| Crystal | Space group | System | Functional | Remark | Substitutional energy [eV] |
|---|---|---|---|---|---|
| Mg2Zn2SeTe3 | Pm | Sb substituting for Te (site 3 of 3), under +2% of biaxial strain in the (001) plane ({0001} on the underlying hexagonal axes), 1 in 12 | DFT (LDA) | doubtful: it includes the strain energy of another functional's geometry | 2.14 |